{"formula": "VW₃Cr₂B₄", "sg": "Amm2, orthorhombic", "xc": "r2SCAN", "mean interband ε2 from 800 to 2500 nm": 57}
{"formula": "Ca₃Au₄P₂", "sg": "C2/m, monoclinic", "xc": "r2SCAN", "mean interband ε2 from 800 to 2500 nm": 4.3}
{"formula": "La₂CoCu", "sg": "P4/mmm, tetragonal", "xc": "r2SCAN", "mean interband ε2 from 800 to 2500 nm": 25}
{"formula": "Hf2RhIr", "sg": "Cmcm", "xc": "r2SCAN", "mean interband ε2 from 800 to 2500 nm": 30}
{"formula": "CaScBi", "sg": "I4/mmm, tetragonal", "xc": "r2SCAN+rVV10", "mean interband ε2 from 800 to 2500 nm": 7.9}
{"formula": "NbPtTe5", "sg": "Cmcm", "xc": "r2SCAN+rVV10", "mean interband ε2 from 800 to 2500 nm": 23}
{"formula": "MgRhIr₂", "sg": "Imm2, orthorhombic", "xc": "r2SCAN", "mean interband ε2 from 800 to 2500 nm": 54}
{"formula": "V2MoFe", "sg": "P4/mmm", "xc": "r2SCAN", "mean interband ε2 from 800 to 2500 nm": 40}
{"formula": "NaPd₂Ge₂", "sg": "I4/mmm, tetragonal", "xc": "r2SCAN", "mean interband ε2 from 800 to 2500 nm": 27}
{"formula": "Ba₂In₁₅Sn₂", "sg": "R3̄m, rhombohedral", "xc": "r2SCAN", "mean interband ε2 from 800 to 2500 nm": 94}
{"formula": "Pd₂Ag₅Ga", "sg": "Pbam, orthorhombic", "xc": "r2SCAN", "mean interband ε2 from 800 to 2500 nm": 53}
{"formula": "Ca₅Rh₂Sn", "sg": "I4/mcm, tetragonal", "xc": "r2SCAN", "mean interband ε2 from 800 to 2500 nm": 23}
{"formula": "MgPd5Cu4", "sg": "P4/mmm", "xc": "r2SCAN", "mean interband ε2 from 800 to 2500 nm": 26}
{"formula": "Ta₂Pd₃Pt₂", "sg": "C2/m, monoclinic", "xc": "r2SCAN", "mean interband ε2 from 800 to 2500 nm": 24}
{"formula": "TaRu₆In₅", "sg": "Cmmm, orthorhombic", "xc": "r2SCAN", "mean interband ε2 from 800 to 2500 nm": 17}
{"formula": "Ag₂SbSe₂S", "sg": "Cmc2₁, orthorhombic", "xc": "r2SCAN+rVV10", "mean interband ε2 from 800 to 2500 nm": 8.9}
{"formula": "Co₂RhAl₈", "sg": "Immm, orthorhombic", "xc": "r2SCAN", "mean interband ε2 from 800 to 2500 nm": 32}
{"formula": "SrCo₂P₂N", "sg": "I4/mmm, tetragonal", "xc": "r2SCAN", "mean interband ε2 from 800 to 2500 nm": 19}
{"formula": "Ti₂Ni₉Pt", "sg": "P4/mmm, tetragonal", "xc": "r2SCAN", "mean interband ε2 from 800 to 2500 nm": 54}
{"formula": "BaMg₃Ga₂", "sg": "Immm, orthorhombic", "xc": "r2SCAN", "mean interband ε2 from 800 to 2500 nm": 23}
{"formula": "Rh₃B₂", "sg": "Fdd2, orthorhombic", "xc": "r2SCAN", "mean interband ε2 from 800 to 2500 nm": 34}
{"formula": "YbRuIrGe₂", "sg": "I4̄m2, tetragonal", "xc": "r2SCAN", "mean interband ε2 from 800 to 2500 nm": 24}
{"formula": "Zr9Mo4Pd", "sg": "P63/mmc", "xc": "r2SCAN", "mean interband ε2 from 800 to 2500 nm": 58}
{"formula": "CaGa₂Al", "sg": "Cmcm, orthorhombic", "xc": "r2SCAN", "mean interband ε2 from 800 to 2500 nm": 40}
{"formula": "LaMgIn5", "sg": "P4/mmm", "xc": "r2SCAN", "mean interband ε2 from 800 to 2500 nm": 58}
{"formula": "MgNi₂Sn₄", "sg": "R3̄m, rhombohedral", "xc": "r2SCAN", "mean interband ε2 from 800 to 2500 nm": 33}
{"formula": "LaTiPt₂Al", "sg": "I4̄m2, tetragonal", "xc": "r2SCAN", "mean interband ε2 from 800 to 2500 nm": 39}
{"formula": "ZrRhCu₂", "sg": "I4̄m2, tetragonal", "xc": "r2SCAN", "mean interband ε2 from 800 to 2500 nm": 15}
{"formula": "Ca₂CuN₂", "sg": "I4/mmm, tetragonal", "xc": "r2SCAN", "mean interband ε2 from 800 to 2500 nm": 7.2}
{"formula": "Sc₄MgC₂S", "sg": "P6̄m2, hexagonal", "xc": "r2SCAN", "mean interband ε2 from 800 to 2500 nm": 9.7}
{"formula": "PdCu₃Au₇", "sg": "P3m1, trigonal", "xc": "r2SCAN", "mean interband ε2 from 800 to 2500 nm": 23}
{"formula": "Zr3Ga7", "sg": "C2/m", "xc": "r2SCAN", "mean interband ε2 from 800 to 2500 nm": 38}